DFT results

Within HSE06, CuAgP2N4 [#82] is found to have a calculated bandgap energy of 3.57 eV. Within AM05, B19 MoRh [#51] ((100)-plane biaxial strain: +1%) is found to have a calculated bandgap energy of 0.00 eV. In experiments on unstrained MoRh (phase not stated), the band gap is 0 eV (a metal, no gap). Within HSE06, FeRuPtAu5 [#25] is found to have a calculated bandgap energy of 0.00 eV. UIr3B2 [#191] was studied in HSE06, where its calculated bandgap energy equals 0.00 eV. When UIr3B2 (phase not stated) is measured, the band gap is 0 eV (a metal, no gap).